A N(O) center in MgH4O2At2 [C2/m, #12] (sublattice concentration 1/8) was studied in r2SCAN meta-GGA, where its cell parameter a equals 8.655 Å, its lattice parameter b equals 9.414 Å, its lattice constant c equals 4.348 Å, its doped-site bond distance d_avg, averaged over the 2 nearest neighbours equals 1.025 Å and its volumetric strain based on volume per atom equals 0.530 %.